## SrZnSi (space group P63/mmc), on the lattice of BaZnSi
r²SCAN results
softest optical mode frequency at q = 0 (negative if unstable): 66.05 cm-1

## tetragonal Ti3Mo2Pt (space group P4/mmm), at 4 GPa
EAM (force field) results
softest optical mode frequency at q = 0 (negative if unstable): 95.52 cm-1

## W2O3 (space group P63/mmc)
r2SCAN+D3(BJ) results
softest optical mode frequency at q = 0 (negative if unstable): -378.8 cm-1

## WRuN (space group P2/m)
PET-OMAD-S (machine-learned potential) results
softest optical mode frequency at q = 0 (negative if unstable): 125.6 cm-1